DFT results

With r2SCAN+rVV10, we obtain for TlOBr [Pmmn] a computed band gap of a free layer of 1.44 eV.
With DD-r2SCANH with spin-orbit coupling, we obtain for Cs3AuO [P63/mmc] a computed band gap of 3.0 eV.